With r2SCAN+rVV10 with HSE06 band edges, we obtain for Fm-3m TiN(100) on P63/m Ba4Ta2O9(0001) (remark: this method failed a lab check: a barrier's change between two metals on one substrate) a Φ_Bn of 3.70 eV and a Φ_Bp of 1.90 eV.
Calculations on tetragonal ZrAl₃ (001)/rhombohedral NaHoS₂ (10-14) with r2SCAN+rVV10 with HSE06 band edges (remark: this method failed a lab check: a barrier's change between two metals on one substrate; 4f levels left out) yield a Φ_Bn of 0.998 eV and a Φ_Bp of 2.11 eV.
Calculations on Fm-3m Ag(100) on Fd-3m Ge(111), fit 3 with r2SCAN+rVV10 with HSE06 band edges (remark: this method failed a lab check: a barrier's change between two metals on one substrate) yield a Φ_Bn of 0.741 eV and a Φ_Bp of -0.0701 eV. Measurements on Ag on Ge find a Schottky barrier for electrons of 0.54 eV (300 K).
Calculations on hexagonal NbB₂ (0001)/orthorhombic SrTa₂O₆ (100) with r2SCAN+rVV10 with HSE06 band edges (remark: this method failed a lab check: a barrier's change between two metals on one substrate) yield a Φ_Bn of 0.593 eV and a Φ_Bp of 4.21 eV.
With r2SCAN+rVV10 with HSE06 band edges, we obtain for tetragonal Pt₂Si (101)/trigonal CaMg₂Sb₂ (0001) (remark: this method failed a lab check: a barrier's change between two metals on one substrate) a Φ_Bn of 0.915 eV and a Φ_Bp of 0.260 eV.
Calculations on Nb(110) on CaZrO3(001) (orthorhombic perovskite structure) with r2SCAN+rVV10 with HSE06 band edges yield a Φ_Bn of 0.886 eV.
With r2SCAN+rVV10 with HSE06 band edges, we obtain for orthorhombic Cr₃C₂ (001)/cubic CuI (110) (remark: this method failed a lab check: a barrier's change between two metals on one substrate) a Φ_Bn of 0.974 eV and a Φ_Bp of 1.58 eV.
Calculations on W (110) (Im-3m)/tetragonal AlGaAs₂ (100) [zincblende (110)], lattice match 2 with r2SCAN+rVV10 with HSE06 band edges (remark: this method failed a lab check: a barrier's change between two metals on one substrate) yield a Φ_Bn of 0.583 eV and a Φ_Bp of 1.17 eV.
Calculations on Ag (001) on top of monoclinic tungsten trioxide-type WO₃ (010) with r2SCAN+rVV10 with HSE06 band edges yield a Φ_Bn of 0.109 eV.
Calculations on cubic NbN (100)/cubic KTaO₃ (110) with r2SCAN+rVV10 with HSE06 band edges (remark: this method failed a lab check: a barrier's change between two metals on one substrate) yield a Φ_Bn of -0.279 eV and a Φ_Bp of 3.71 eV.
Calculations on cubic ScPt₃ (100)/tetragonal PrOCl (001) with r2SCAN+rVV10 with HSE06 band edges (remark: this method failed a lab check: a barrier's change between two metals on one substrate; 4f levels left out) yield a Φ_Bn of 2.38 eV and a Φ_Bp of 3.52 eV.
Calculations on cubic HfB₁₂ (100)/tetragonal AgTcO₄ (001) with r2SCAN+rVV10 with HSE06 band edges (remark: this method failed a lab check: a barrier's change between two metals on one substrate) yield a Φ_Bn of 0.247 eV and a Φ_Bp of 2.27 eV.